When BaAu2GaGe (I-4m2) is calculated with LAK (remark: doubtful: it includes the strain energy of another functional's geometry), the formation energy is -0.47 eV per atom. We ran optB88-vdW on the (11-20) surface of HgAsP (R3m) (7.0 Å film) and found that its electron affinity is 4.72 eV. When orthorhombic Ti2Ga(001) surface (Cmcm) (11.3 Å film) is calculated with LDA, the work function is 4.48 eV. We ran vdW-DF-cx on monoclinic Ti2Sn3S6Se4 (C2/m) and found that its density of states within about 0.4 eV of the Fermi level is 0.252 states/eV per atom. When a substitutional S impurity at the O site (S_O) (next to 2 Ge and 1 Si) in orthorhombic GeSiO4 (Cmmm) (1 in 32) is calculated with PBEsol, the substitution energy is 6.05 eV. When monoclinic V8Mo3(100) surface (C2/m) (10.7 Å film) is calculated with r2SCAN, the work function is 3.63 eV. We ran HSE06+D3(BJ) on a neutral Te monovacancy (V_Te) (6-fold site) in rhombohedral BiSb2Te4 (R-3m) (28-atom cell, from the pure elements) (remark: doubtful: it includes the strain energy of another functional's geometry) and found that its formation energy is 0.13 eV. We ran PBEsol on a substitutional Zn impurity at the Ag site (Zn_Ag) in tetragonal Ti2Pd3Ag (P4mm) (1 in 4) and found that its density of states within about 0.4 eV of the Fermi level is 0.562 states/eV per atom. When orthorhombic LaYPt4Ni6 (Immm) is calculated with r2SCAN, the Poisson's ratio (Hill average) is 0.317, the longitudinal speed of sound in a polycrystal is 4.652 km/s, the transverse speed of sound in a polycrystal is 2.407 km/s and the elastic Debye temperature is 319.9 K. We ran HSE06 on Sc6As4SeS (C2) (remark: doubtful: it includes the strain energy of another functional's geometry) and found that its formation energy is -1.75 eV per atom. We ran WC on a neutral Pd vacancy in Sc3Pd2In3 (P-62m) (24-atom cell, from the pure elements) (remark: doubtful: it includes the strain energy of another functional's geometry) and found that its formation energy is 2.23 eV. We ran HSE06 on tetragonal TiPt2Al(110) surface (P4/mmm) (6.0 Å film) and found that its work function is 4.53 eV. When N substituting for O (2-fold site) in MgMoO4 (C2/c) (1 in 24) is calculated with DSH, the calculated gap between filled and empty levels is 3.270 eV, the net spin moment of the cell is 1 μB and the largest spin moment on one atom is 0.662 μB. When a neutral N interstitial in Nb2SSe3 (P-6m2) (36-atom cell, from the pure elements) is calculated with TM (remark: doubtful: it includes the strain energy of another functional's geometry), the formation energy is 0.94 eV. We ran PBEsol on Al3InCu2 (Fmm2) and found that its volume is 15.7 Å³ per atom. We ran MACE-MPA-0 (machine-learned potential) on Ge substituting for Ga (site 2 of 3) in Ga3AlAs2Sb2 (P1) (1 in 12) and found that its substitution energy is 0.79 eV. When a substitutional Cr impurity (Cr_Au) in cubic gold (Au) (Im-3m) (12.5% Cr) is calculated with PBEsol, the lattice constant a is 3.231 Å, the mean distance from the doped site to its 8 nearest neighbours is 2.813 Å and the change in volume per atom is -1.229 %. When orthorhombic Mn6Ga5Al (Cmmm) is calculated with PBEsol, the density of states within about 0.4 eV of the Fermi level is 0.537 states/eV per atom, the spin polarisation near the Fermi level is -31.07 %, the shear modulus (Hill average) is 79.11 GPa, the Young's modulus (Hill average) is 202.1 GPa, the largest spin moment on one atom is 2.446 μB and the Poisson's ratio (Hill average) is 0.278. When trigonal Hf3NbAl2C2 (P3m1) is calculated with optB88-vdW (remark: doubtful: it includes the strain energy of another functional's geometry), the formation energy is -0.79 eV per atom. We ran r2SCAN on triclinic CuAgPbTe3 (P1) and found that its density of states within about 0.4 eV of the Fermi level is 0.474 states/eV per atom and its energy of mixing from Cu2PbTe3 and Ag2PbTe3 in the Imm2 structure is -0.238 meV/atom. We ran r2SCAN+SOC on orthorhombic Ta3WMo2(100) surface (Cmmm) (11.5 Å film) and found that its surface energy is 2.80 J/m². When orthorhombic MgHg2Te3 (Imm2) is calculated with PET-MAD-S 1.6+D3(BJ) (machine-learned potential), the lowest optical phonon at the zone centre (negative if imaginary) is 19.87 cm⁻¹. When a substitutional Ag impurity at the Pt site (Ag_Pt) (next to 8 Ni and 4 Pt) in tetragonal Fe3Pt2Pd2Ni3 (P4mm) (25% Ag) is calculated with LDA, the density of states within about 0.4 eV of the Fermi level is 1.154 states/eV per atom, the spin polarisation near the Fermi level is -41.50 %, the net spin moment of the cell is 22.34 μB and the largest spin moment on one atom is 2.818 μB. When a substitutional Pt impurity at the Pd site (Pt_Pd) (site 1 of 4) in tetragonal MoPd9Ag2 (P4/mmm) (1 in 18) is calculated with r2SCAN, the lattice constant a is 3.932 Å, the lattice constant c is 11.86 Å, the mean distance from the doped site to its 12 nearest neighbours is 2.740 Å and the change in volume per atom is 0.086 %. When a substitutional Pd impurity at the Ca site (Pd_Ca) in davemaoite (monocalcium silicate) (Pm-3m) (25% Pd) is calculated with PBEsol+SOC, the net spin moment of the cell is 1.973 μB, the largest spin moment on one atom is 1.201 μB and the largest orbital moment on one atom, in size is 0.286 μB. When tetragonal ScZrTiAl(100) surface (P4/nmm) (10.4 Å film) is calculated with PBEsol, the work function is 3.67 eV. We ran PBEsol on InAg3Ga4S8 (P4/m) and found that its volume is 20.2 Å³ per atom. We ran PBEsol on the (11-20) surface of PbSnO3 (R-3) (8.2 Å film) and found that its electron affinity is 3.77 eV. When a neutral Cr-on-La antisite in LaCrF6 (Fm-3m) (32-atom cell) is calculated with PBEsol, the calculated gap between filled and empty levels is 0.127 eV. When Cd2SSe (Pmm2) is calculated with HSE06, the calculated widest gap near the Fermi level is 1.663 eV and the calculated gap between filled and empty levels is 1.663 eV. We ran vdW-DF2 on the (100) surface of MnPd10 (C2/m) (13.4 Å film) and found that its work function is 5.31 eV. When monoclinic MoRu7Co2 (Cm) is calculated with r2SCAN, the lattice constant a is 9.615 Å, the lattice constant b is 2.683 Å and the lattice constant c is 10.15 Å.